- cubic Mg6BiSbN (F-43m): DFT-PBEsol volume 20 A^3/atom
- tetragonal Fe5GaIn2 (P4/mmm), at 15 GPa: DFT-PBEsol volume 12 A^3/atom
- cubic TiNb15 (Pm-3m), +2.4% biaxial strain in the (110) plane: hybrid DFT (HSE06) volume 18 A^3/atom
- cubic K2MnI6 (Fm-3m): PBEsol+DMFT largest long-lived d-shell local moment in the paramagnetic state 3.769 Bohr magnetons, maximum equal-time d-shell moment 3.934 Bohr magnetons